First-principles data

HSE06 on r2SCAN geometries gives an O atom (bonded to 1 In, 1 Ga and 1 Zn; to 1 In, 1 Ga and 2 Zn without the defect; 1.51 Å from the defect) at interstitial H (charge -1; as a hydroxyl; nearest metals Ga at 2.3 Å, Zn at 2.4 Å, Zn at 2.5 Å, Ga at 2.6 Å and In at 2.8 Å) in amorphous In-Ga-Zn oxide (In:Ga:Zn = 1:1:2) (remark: such values missed their lab check; a learned potential made the glass; metals trap two of the electrons, and in HSE06 such forms are almost never as stable as charge +1; includes a lasting rearrangement of the glass; the sign means little, as η is near 1) a ¹⁷O QCC (C_Q) of -2.55 MHz.
DLPNO-CCSD(T)/CBS//B3LYP-D4 plus ωB97M-V/SMD solvation gives aqueous Si-Sn scission with HF₂⁻ as the etching species (SiH₂(OH)-SnH₃ cluster for SiGeSn) (3 further explicit waters, etchant at 1 mol/L, direct path with no adduct) (remark: this method missed its lab check) a relative Gibbs energy of the pre-reactive complex (25 °C, separated reactants as zero) of 24.1 kJ mol⁻¹, a Gibbs energy of the first transition state relative to the separated reactants (Si-F forms, Si-Sn breaks and 2 H transfers, 25 °C) of 68.8 kJ/mol, a Gibbs energy of the first intermediate relative to the separated reactants (with the bond broken and a new group on the center, 25 °C) of -6.5 kJ/mol, a Gibbs energy change from the separated reactants to transition state 2 (formation of the Si–F bond accompanied by hydrogen transfer) at 25 °C of 18.9 kJ mol⁻¹, a ΔG(IM2) relative to isolated reactants (bond cleaved, new group on central atom, T = 25 °C) of -0.8 kJ mol⁻¹ and a G(Int3) − G(separated reactants) at 25 °C (Int3: bond cleaved, new group on the centre) of -18.8 kJ mol⁻¹.
r2SCAN-D4/SMD//B3LYP-D4 gives the conversion of H₃PO₄ and SiF(OH)₂(OSiF₃) to SiF₃(OP(O)(OH)₂) and SiF(OH)₃ in aqueous medium (undissociated molecules at 1 mol/L in pure water, no explicit solvent) (remark: checked against only a few measurements) a ΔG at 25 °C of 20.7 kJ mol⁻¹.
HSE06 on r2SCAN+rVV10 geometries gives polar orthorhombic ZrO₂ (space group 29) with cation-site Sr at 3.12% and compensating O vacancies on 1.56% of the O sublattice (clamped to the polar phase's (001) plane at +2% biaxial strain, in its own lowest orientation, one quasi-random Zr31SrO63 cell) (remark: not checked against measurements) an energy relative to the polar orthorhombic Pca2_1 film of -15.0 meV per formula unit.
r2SCAN on PBEsol geometries predicts that randomly placed W atoms on Al sites in Al5W in P6322 (6.2 per 100 lattice sites, or 8% of the Al sites) has an electronic density of states at the Fermi energy, N(E_F) of 0.28 states/(eV atom).
rev-vdW-DF2//r2SCAN+rVV10 gives the etch step (*Si)2(*SiCl)SiCl + Br2(g) → (*Si)2SiBrCl + *SiBrCl (Br2 breaking the Si-Si dimer bond) on Cl-terminated Si(100)-(2×1) (one Cl per dimer atom) (1.18 nm² cell) (remark: not checked against measurements) a ΔE_ads prior to reaction (< 0 when bound) of -0.21 eV.
rev-vdW-DF2 gives loss of one H atom from adsorbed CHNH to the surface, forming HCN* and H*, on Si-terminated Mo₅Si₃(110) (remark: not checked against measurements) a ΔE_r (each adsorbed species calculated separately) of 0.16 eV.
PBE0-D3(BJ)//ωB97X-D3(BJ) gives the process e⁻ + InF₂(NH₂) → InF₂⁻ + NH₂ (DEA, gas phase) (remark: not checked against measurements) a reaction threshold energy from thermochemistry at 0 K of -0.31 eV.
rev-vdW-DF2 gives SiH₂OC(CH₃)(CHC(CH₃)(O)) adsorption on Co/Si-terminated CoSi₂(110) a d_max(C-C) within the adsorbate of 1.51 Å, a largest C-O bond length inside the adsorbate of 1.50 Å, a r(O–Si) within the adsorbate of 1.74 Å and a largest Si-H bond length inside the adsorbate of 1.70 Å.
transition-state theory with Eckart tunneling on PW6B95-D3(BJ)//ωB97X-D3(BJ) predicts that the gas-phase silylation IrCp(CO)2 + SiH4 → Ir(SiH3)(CO)2 + CpH (remark: not checked against measurements; a lower saddle may exist) has a log₁₀ of the second-order rate constant (cm³ molecule⁻¹ s⁻¹) in the infinite-pressure limit at 100 °C of -31.7, a log₁₀ of the second-order rate constant (cm³ molecule⁻¹ s⁻¹) in the infinite-pressure limit at 200 °C of -27.8, a log₁₀ of the second-order rate constant (cm³ molecule⁻¹ s⁻¹) in the infinite-pressure limit at 300 °C of -25.3 and a log₁₀ of the second-order rate constant (cm³ molecule⁻¹ s⁻¹) in the infinite-pressure limit at 400 °C of -23.5.
harmonic transition-state theory on r2SCAN+rVV10//rev-vdW-DF2 gives the ALD surface step Rh(CH₂CHCH₂)₃* + O* → Rh(CH₂CHCH₂)₂(CH₂CHCH)* + OH* on Rh(111) with 5.1 nm⁻² of preadsorbed O (1.57 nm² cell) (remark: the same calculation in rev-vdW-DF2 missed its lab check on clean surfaces' barriers; the slab's lower magnetic state isn't used; may be too fast, as any rise to the separated fragments isn't counted) a 200 °C forward rate constant per site at unit coverages, log10(k/s⁻¹) of 6.1, a 300 °C forward rate constant per site at unit coverages, log10(k/s⁻¹) of 7.3 and a 400 °C forward rate constant per site at unit coverages, log10(k/s⁻¹) of 8.1.
scalar-relativistic r2SCAN gives an isolated pair of neutral Na and Sc atoms (lowest electronic state found, relative to the separate atoms) (remark: not checked against measurements) an interatomic potential at 0.9 Å of 86.38 eV, an interatomic potential at 1 Å of 60.04 eV, an interatomic potential at 1.1 Å of 41.22 eV, an interatomic potential at 1.2 Å of 28.11 eV, an interatomic potential at 1.3 Å of 19.14 eV and an interatomic potential at 1.4 Å of 13.04 eV.
RPBE predicts that the jump of one host Si atom into a neighboring Si vacancy in Si₂W in I4/mmm, No. 139 (2.58 Å jump with fractional vector 0, 0, 0.33) (remark: not checked against measurements) has an activation barrier for the jump of 1.15 eV.
PBE0-D3(BJ)//ωB97X-D3(BJ) gives the reaction of SiH₃N(CH₃)₂ with HI to form SiH₂IN(CH₃)₂ and H₂ in the gas phase an enthalpy change of the reaction at 298 K of -90.5 kJ mol⁻¹.
r2SCAN+rVV10 predicts that the reaction C-H* + SiMe3(NMe2) → C-SiMe3* + HNMe2 (ligand exchange on a hydrogen-ended surface) on diamond(111), with one H on each top C atom (0.88 nm² cell) (remark: a structure isn't fully relaxed) has a d(H–N) at the TS (bond formed) of 1.02 Å, a d(Si–C) at the TS (bond formed) of 3.35 Å, a TS bond length of the C–H bond that is cleaved of 2.77 Å, a TS bond length of the Si–N bond that is cleaved of 2.26 Å and a minimum possible magnitude of the imaginary frequency at the saddle point of 49 cm-1.
ωB97X-D3(BJ) predicts that the transition state of the gas-phase protolysis Pt(acac)2 + HI → Pt(acac)I + Hacac (singlet path; Hacac: acetylacetone (enol), acac: acetylacetonate) has an imaginary-mode wavenumber (magnitude) of 163 cm-1 and a net Hirshfeld charge on the first reactant moiety of 0.36 e.
ωB97M-V//ωB97X-D3(BJ) gives gaseous MoCl4(OMe2) (name: tetrachloro(dimethyl ether)molybdenum) (remark: not checked against measurements) an adiabatic electron affinity E_ea of 2.81 eV.
RPA+rSE@PBEsol//r2SCAN+rVV10 predicts that TiCl₄ on H-terminated Si₀.₅Ge₀.₅(100)-(2×1), with one H per dimer atom (coverage 0.82 per nm², intact) (remark: not checked against measurements; one random arrangement of the alloy) has an E_slab+ads − E_slab − E_ads,free of -0.54 eV.
HSE06 (relaxed in HSE06) gives F on O's site in amorphous In-Ga-Zn oxide (In:Ga:Zn = 4:2:3) (at an O site originally bonded to Zn at 1.94 Å, In at 2.12 Å, In at 2.24 Å, In at 2.28 Å) (remark: a learned potential made the glass; not checked against measurements; one site in one model) an energy of reaction of ½F₂ with the oxygen vacancy of charge 0 to give a filled site of charge +1 (Fermi level at the bottom of the conduction band, negative if energetically favourable) of -4.44 eV and an energy of reaction of ½F₂ with the oxygen vacancy of charge +2 to give a filled site of charge +1 (Fermi level at the bottom of the conduction band, negative if energetically favourable) of -4.53 eV.
PBEsol ΔSCF on r2SCAN+rVV10 geometries gives a C atom (bonded to H, 2 C and Y; one of 15 alike) of intact adsorbed YCp3 on silanol-terminated SiO₂ (α-cristobalite, (101) face) with 4.9 single ≡Si–OH sites per nm² (coverage 0.61 per nm²) (remark: not checked against measurements) a core-level C 1s binding-energy shift (relative to C bonded to H, 2 C and Y in gaseous YCp3) of -0.54 eV.
ωB97M-V//ωB97X-D3(BJ) predicts that gaseous C2H3⁻ (anion of: vinyl radical) has a multiplicity of the electronic ground state of 1.
PBEsol predicts that wz-Al₀.₇₅Sc₀.₂₅N:Mg,Zr with 2.08% Mg and 2.08% Zr as percentages of all cation sites (stress-free, one quasi-random Al34Sc12ZrMgN48 cell) (remark: not checked against measurements) has an a-axis lattice parameter of 3.242 Å and a unit-cell parameter c of 5.000 Å.
optB88-vdW//r2SCAN+rVV10 gives the reaction [C4H9S]* + AlMe2(OiPr) → Me* + [C4H9S]AlMe(OiPr) (AlMe2(OiPr) = isopropoxodimethylaluminium) at a full inhibitor layer of butanethiol (bound by BuSH → C4H9S* + ½ H2; 6.1 per nm²), less one molecule per cell, on bare Cu(111) (1.48 nm² cell) (remark: not checked against measurements) a ΔE, separated reactants → adsorbed products of -0.12 eV.
LC-ωPBE-D3(BJ)/SMD//B3LYP-D4 predicts that the breaking of the Ga-O bond in a cluster model of Ga₂O₃, Ga(OH)F(H₂O)-OGa(OH)₂(H₂O), on reaction with HF in the aqueous phase (3 further explicit waters, etchant at 1 mol/L, a path on which the metal first binds the new group) (remark: this method missed its lab check; includes the metal's uptake of water; the metal may hold too few waters; forms with a further bridge, which can be much lower, were left out) has a relative Gibbs energy of the pre-reactive complex (25 °C, separated reactants as zero) of 0.4 kJ mol⁻¹, a G(TS1) − ΣG(isolated reactants) at 25 °C (Ga–F bond formation and 2 H transfers) of 19.7 kJ mol⁻¹, a free energy at 25 °C of the intermediate with the bond unbroken and a new non-aqua ligand on the metal centre, relative to the isolated reactants of -30.6 kJ mol⁻¹, a ΔG of TS2 vs. separated reactants (Ga–O cleavage, 25 °C) of 7.2 kJ mol⁻¹ and a relative free energy of the product complex (PC) at 25 °C, with the sum of the isolated reactants set to zero of -13.0 kJ mol⁻¹.
ωB97X-D3(BJ) predicts that gaseous OsMe2⁺ (quartet, cation of: dimethylosmium) has an Os partial atomic charge (Hirshfeld) of 0.73 e, a Hirshfeld charge on each CH3 ligand of 0.14 e, a Hirshfeld atomic spin population of osmium of 2.81 and a sum of Hirshfeld atomic spin populations within each CH3 ligand of 0.09.
PBEsol predicts that polar orthorhombic Hf₀.₅Zr₀.₅O₂ (space group 29) with cation-site Sr at 3.12% and compensating O vacancies on 1.56% of the O sublattice ((111) film at +1% biaxial strain, one quasi-random Zr16Hf15SrO63 cell, single domain, axis 1 the long one and 3 along the polarization as counted from fluorite) (remark: not checked against measurements) has an elastic constant C44 of 80 GPa, an elastic constant C55 of 73 GPa and an elastic constant C66 of 106 GPa.
HISS predicts that interstitial O in amorphous InGaZnO₄ (cooling rate of 270 × 10¹² K/s) (at a site where it rests at charge 0 as a peroxide ion, with O bonded to Zn at 2.00 Å, In at 2.09 Å, and O bonded to In at 2.12 Å, Zn at 2.27 Å, Zn at 2.32 Å) (remark: a learned potential made the glass; not checked against measurements, and a related check on crystals missed; a single hole may be bound too weakly; one site in one model; includes a lasting rearrangement of the glass) has a (0/-1) charge transition level below the CBM of 1.55 eV, a (-1/-2) charge transition level below the CBM of 1.36 eV, a (0/-1) charge transition level above the VBM of 1.59 eV and a (-1/-2) charge transition level above the VBM of 1.78 eV.
r2SCAN-D4//PBE0-D3(BJ) gives the gas-phase reaction AlH3(NMe3) + HF → AlH2F(NMe3) + H2 (remark: not checked against measurements; the reactants first form a complex; the barrier from the reactants' complex may be much higher) a single-step enthalpy barrier at 298 K from separated reactants of -20.2 kJ mol⁻¹.
ωB97X-D3(BJ) gives gaseous Ni(EtCp)(OH)⁺ (doublet, cation of: (ethylcyclopentadienyl)(hydroxo)nickel) a smallest nickel–carbon internuclear separation (central atom to ligand) of 2.071 Å, a maximum centre-to-ligand Ni–C distance of 2.160 Å, a R_Ni–O of 1.693 Å and a EtCp-Ni-O angle of 155 degrees.
HSE06 on r2SCAN+rVV10 geometries predicts that Ruddlesden-Popper Sr₃Ti₂O₇ with Sr-site Ba substitution (x = 1/2 per formula unit) (stress-free, space group Cmmm) (remark: not checked against measurements) has a theoretical E_g of 3.4 eV.
r2SCAN predicts that an O atom (bonded to 2 Ga and 1 Zn; 3.60 Å from the defect) at an O vacancy (charge +2; the missing O was bonded to 2 In and 1 Ga; nearest metals Ga at 2.0 Å, In at 2.0 Å, In at 2.9 Å, In at 3.4 Å and Ga at 3.5 Å) in amorphous oxide with a metal composition of In:Ga:Zn = 1:2:1 (remark: such values missed their lab check; a learned potential made the glass; includes a lasting rearrangement of the glass; the sign means little, as η is near 1) has a ¹⁷O QCC (C_Q) of 5.29 MHz and an electric field gradient asymmetry parameter of 0.90.
r2SCAN+rVV10 predicts that Ru(acac)3 adsorbed on Ru(0001), with a full layer of H in fcc hollows (coverage 0.63 per nm², intact) has a deformation energy of the surface of 0.00 eV, an adsorbate distortion energy of 0.03 eV, an adsorbate-slab interaction energy, excluding deformation energies of -0.91 eV and a nonlocal correlation contribution to the adsorption energy (dispersion) of -0.72 eV.